Calculated properties

crystal & symmetry & theory & computed electronic band gap [eV] \\
\hline
Lu$_3$O$_4$Br & P4/mmm & optB86b-vdW & 0.90 \\
BeLiAgGeS4 & No. 82 & evGW0@PBEsol & 2.87 \\